Calculated properties

We ran r²SCAN+rVV10 on the band of the C-H stretch of CH3 bonded to C (one mode per cell) at the reacting site before the step (O)2Hf(NEtMe)2* + H2O → (O)2Hf(NEtMe)(OH)* + HNEtMe (earlier: Hf(NEtMe)4 binds at O-H and loses NEtMe as HNEtMe, then the grafted group loses NEtMe as HNEtMe to another O-H) on a-SiO2 (4.1 OH/nm²) (lateral cell size 1.5 nm²) (remark: not checked against measurements; one small patch, and a learned potential made the glass) and found that its IR intensity per cell from the dynamic dipole normal to the surface is 0.9 km/mol.